| Compound | Space group | Functional | Remark | Result |
|---|---|---|---|---|
| SnGeTe2 | Pm | r2SCAN+rVV10 | - | elongation ratio of the Wulff shape 1.07 |
| Ba2 O9 Ta5 | P4/mmm | DFT-r2SCAN | - | elongation ratio of the Wulff shape 1; ECS flatness 1.22; surface area fraction of the dominant form on the equilibrium crystal shape 31 %; area-weighted mean surface energy from the Wulff construction 1.44 J m⁻²; ΔEf (5 nm particle) -2.672 eV/atom; sphericity of the equilibrium crystal shape 0.90 |
| Ge1 Sc5 Te4 | I4/m | r2SCAN+rVV10 | - | elongation ratio of the Wulff shape 1; ECS flatness 1.03; surface area fraction of the dominant form on the equilibrium crystal shape 44 %; area-weighted mean surface energy from the Wulff construction 0.64 J m⁻²; ΔEf (5 nm particle) -1.152 eV/atom; sphericity of the equilibrium crystal shape 0.85 |
| Rh1 Si1 Ta1 | Pnma | DFT-r2SCAN | - | elongation ratio of the Wulff shape 1.01; ECS flatness 1; surface area fraction of the dominant form on the equilibrium crystal shape 44 %; area-weighted mean surface energy from the Wulff construction 2.56 J m⁻²; ΔEf (5 nm particle) -0.593 eV/atom |
| Al7 Hf6 | R-3m | DFT-r2SCAN | - | elongation ratio of the Wulff shape 1; ECS flatness 1.048; surface area fraction of the dominant form on the equilibrium crystal shape 25 %; area-weighted mean surface energy from the Wulff construction 1.94 J m⁻²; ΔEf (5 nm particle) -0.218 eV/atom; sphericity of the equilibrium crystal shape 0.97 |
| Mn5Al6 | Immm | DFT-r2SCAN | - | elongation ratio of the Wulff shape 1.02; ECS flatness 1.01; area-weighted mean surface energy from the Wulff construction 1.655 J m⁻²; ΔEf (5 nm particle) -0.071 eV/atom; sphericity of the equilibrium crystal shape 0.96 |
| Ag3 O4 Sb1 | P4122 | DFT-r2SCAN | - | elongation ratio of the Wulff shape 1.04; ECS flatness 1; surface area fraction of the dominant form on the equilibrium crystal shape 47 %; area-weighted mean surface energy from the Wulff construction 0.735 J m⁻²; ΔEf (5 nm particle) -0.688 eV/atom; sphericity of the equilibrium crystal shape 0.93 |
| As1 Sc4 Se3 | I4/mmm | DFT-r2SCAN | - | elongation ratio of the Wulff shape 1; ECS flatness 1.02; area-weighted mean surface energy from the Wulff construction 0.571 J m⁻²; ΔEf (5 nm particle) -1.682 eV/atom; sphericity of the equilibrium crystal shape 0.81 |
| Cd1 Se5 Zn4 | I-4m2 | r2SCAN+rVV10 | - | elongation ratio of the Wulff shape 1; ECS flatness 1; surface area fraction of the dominant form on the equilibrium crystal shape 66 %; area-weighted mean surface energy from the Wulff construction 0.527 J m⁻²; ΔEf (5 nm particle) -0.697 eV/atom; sphericity of the equilibrium crystal shape 0.91 |
| Cu2 Ge1 S2 Se1 | Imm2 | r2SCAN+rVV10 | - | elongation ratio of the Wulff shape 1.09; ECS flatness 1; surface area fraction of the dominant form on the equilibrium crystal shape 25 %; area-weighted mean surface energy from the Wulff construction 0.581 J m⁻²; ΔEf (5 nm particle) -0.292 eV/atom; sphericity of the equilibrium crystal shape 0.94 |
| P1 V1 Zr1 | Pnma | r2SCAN+rVV10 | - | elongation ratio of the Wulff shape 1.04; ECS flatness 1; surface area fraction of the dominant form on the equilibrium crystal shape 25 %; area-weighted mean surface energy from the Wulff construction 2.495 J m⁻²; ΔEf (5 nm particle) -0.947 eV/atom; sphericity of the equilibrium crystal shape 0.96 |
| La4Ga2Sn5 | P2/m | DFT-r2SCAN | - | elongation ratio of the Wulff shape 1.09; ECS flatness 1.081; surface area fraction of the dominant form on the equilibrium crystal shape 24 %; area-weighted mean surface energy from the Wulff construction 0.78 J m⁻²; ΔEf (5 nm particle) -0.635 eV/atom; sphericity of the equilibrium crystal shape 0.94 |
| Ca1 In1 Y1 | P63/mmc | DFT-r2SCAN | - | elongation ratio of the Wulff shape 1; ECS flatness 1.16; surface area fraction of the dominant form on the equilibrium crystal shape 35 %; area-weighted mean surface energy from the Wulff construction 0.974 J m⁻²; ΔEf (5 nm particle) -0.292 eV/atom; sphericity of the equilibrium crystal shape 0.97 |
| Co3 O10 Sr4 | P21/c | DFT-r2SCAN | - | elongation ratio of the Wulff shape 1.12; ECS flatness 1.17; surface area fraction of the dominant form on the equilibrium crystal shape 30 %; area-weighted mean surface energy from the Wulff construction 0.879 J m⁻²; ΔEf (5 nm particle) -2.063 eV/atom; sphericity of the equilibrium crystal shape 0.90 |
| YSc2Sb | Cmcm | r2SCAN+rVV10 | - | elongation ratio of the Wulff shape 1.01; ECS flatness 1.1; surface area fraction of the dominant form on the equilibrium crystal shape 46 %; area-weighted mean surface energy from the Wulff construction 1.22 J m⁻²; ΔEf (5 nm particle) -0.510 eV/atom; sphericity of the equilibrium crystal shape 0.94 |
| HfTi2Al5 | I4/mmm | DFT-r2SCAN | - | elongation ratio of the Wulff shape 1.04; ECS flatness 1; area-weighted mean surface energy from the Wulff construction 1.81 J m⁻²; ΔEf (5 nm particle) -0.227 eV/atom; sphericity of the equilibrium crystal shape 0.94 |
| dolomite-type SrSn(BO3)2 | R-3 | DFT-r2SCAN | - | elongation ratio of the Wulff shape 1; ECS flatness 1.06; surface area fraction of the dominant form on the equilibrium crystal shape 44 %; area-weighted mean surface energy from the Wulff construction 0.88 J m⁻²; ΔEf (5 nm particle) -2.538 eV/atom; sphericity of the equilibrium crystal shape 0.911 |
| rock-salt TiN | Fm-3m | DFT-r2SCAN | - | elongation ratio of the Wulff shape 1; ECS flatness 1; area-weighted mean surface energy from the Wulff construction 1.516 J m⁻²; ΔEf (5 nm particle) -1.809 eV/atom |
| Cu1 Pt5 | Cmmm | DFT-r2SCAN | - | elongation ratio of the Wulff shape 1.03; ECS flatness 1.01; area-weighted mean surface energy from the Wulff construction 1.823 J m⁻²; ΔEf (5 nm particle) 0.120 eV/atom; sphericity of the equilibrium crystal shape 0.93 |
| O3-NaTiO2 | - | DFT-r2SCAN | - | elongation ratio of the Wulff shape 1; ECS flatness 1.09; area-weighted mean surface energy from the Wulff construction 0.832 J m⁻²; ΔEf (5 nm particle) -2.624 eV/atom; sphericity of the equilibrium crystal shape 0.84 |
| Mn1 S4 Sb2 | Pnma | r2SCAN+rVV10 | - | elongation ratio of the Wulff shape 1.15; ECS flatness 1.196; surface area fraction of the dominant form on the equilibrium crystal shape 21 %; area-weighted mean surface energy from the Wulff construction 0.47 J m⁻²; ΔEf (5 nm particle) -0.459 eV/atom; sphericity of the equilibrium crystal shape 0.93 |
| B4 Mo1 Sc1 | Immm | DFT-r2SCAN | - | elongation ratio of the Wulff shape 1.12; ECS flatness 1.018; surface area fraction of the dominant form on the equilibrium crystal shape 67 %; area-weighted mean surface energy from the Wulff construction 2.38 J m⁻²; ΔEf (5 nm particle) -0.561 eV/atom; sphericity of the equilibrium crystal shape 0.90 |
| V5GaC2 | Immm | DFT-r2SCAN | - | elongation ratio of the Wulff shape 1.06; ECS flatness 1.039; surface area fraction of the dominant form on the equilibrium crystal shape 27 %; area-weighted mean surface energy from the Wulff construction 2.62 J m⁻²; ΔEf (5 nm particle) -0.246 eV/atom; sphericity of the equilibrium crystal shape 0.95 |
| Ca2 P3 Sr2 | C2/m | r2SCAN+rVV10 | - | elongation ratio of the Wulff shape 1.08; ECS flatness 1.061; surface area fraction of the dominant form on the equilibrium crystal shape 27 %; area-weighted mean surface energy from the Wulff construction 0.75 J m⁻²; ΔEf (5 nm particle) -1.107 eV/atom; sphericity of the equilibrium crystal shape 0.92 |
| Ba1 Li2 Si1 | Pmmn | r2SCAN+rVV10 | - | elongation ratio of the Wulff shape 1.07; ECS flatness 1.029; surface area fraction of the dominant form on the equilibrium crystal shape 31 %; area-weighted mean surface energy from the Wulff construction 0.61 J m⁻²; ΔEf (5 nm particle) -0.224 eV/atom; sphericity of the equilibrium crystal shape 0.93 |
| Zr2PbC | P63/mmc | DFT-r2SCAN | - | elongation ratio of the Wulff shape 1.09; ECS flatness 1; surface area fraction of the dominant form on the equilibrium crystal shape 40 %; area-weighted mean surface energy from the Wulff construction 1.58 J m⁻²; ΔEf (5 nm particle) -0.561 eV/atom; sphericity of the equilibrium crystal shape 0.94 |
| Fe1 Ge1 O6 Sb1 | P-31c | r2SCAN+U | - | elongation ratio of the Wulff shape 1; ECS flatness 1.25; area-weighted mean surface energy from the Wulff construction 1.10 J m⁻²; ΔEf (5 nm particle) -1.604 eV/atom; sphericity of the equilibrium crystal shape 0.94 |
| Sm5 Tl4 | P63/mcm | DFT-r2SCAN | - | elongation ratio of the Wulff shape 1; ECS flatness 1.03; area-weighted mean surface energy from the Wulff construction 0.95 J m⁻²; ΔEf (5 nm particle) -0.269 eV/atom; sphericity of the equilibrium crystal shape 0.96 |
| Al24 O40 Zn3 | Cm | DFT-r2SCAN | - | elongation ratio of the Wulff shape 1.05; ECS flatness 1.5; surface area fraction of the dominant form on the equilibrium crystal shape 39 %; area-weighted mean surface energy from the Wulff construction 1.305 J m⁻²; ΔEf (5 nm particle) -2.946 eV/atom |
| Fe5Sn | P-3m1 | DFT-r2SCAN | - | elongation ratio of the Wulff shape 1; ECS flatness 1.07; surface area fraction of the dominant form on the equilibrium crystal shape 26 %; area-weighted mean surface energy from the Wulff construction 1.82 J m⁻²; ΔEf (5 nm particle) 0.233 eV/atom; sphericity of the equilibrium crystal shape 0.97 |
| zinc orthogermanate | R-3 | DFT-r2SCAN | with most of the surface rearranged | elongation ratio of the Wulff shape 1.18; ECS flatness 1; surface area fraction of the dominant form on the equilibrium crystal shape 38 %; area-weighted mean surface energy from the Wulff construction 1.08 J m⁻²; ΔEf (5 nm particle) -1.631 eV/atom; sphericity of the equilibrium crystal shape 0.94 |
| Hf6 N5 | C2/m | DFT-r2SCAN | - | elongation ratio of the Wulff shape 1.02; ECS flatness 1.01; surface area fraction of the dominant form on the equilibrium crystal shape 66 %; area-weighted mean surface energy from the Wulff construction 1.66 J m⁻²; ΔEf (5 nm particle) -1.546 eV/atom; sphericity of the equilibrium crystal shape 0.82 |